1. Pt₂AuS₄ (P2/m, monoclinic): r2SCAN shifted to the HSE06 gap refractive index n at 589 nm for polarisation normal to (100) 4.72, refractive index nb at 589 nm 4.50, refractive index for 589 nm light polarised parallel to the c-axis 4.83